DFT results

crystal & space group & functional & volume per atom [Å3/atom] \\
\hline
RbFeZnP2 & I-4m2 & DFT (r2SCAN) & 21.9 \\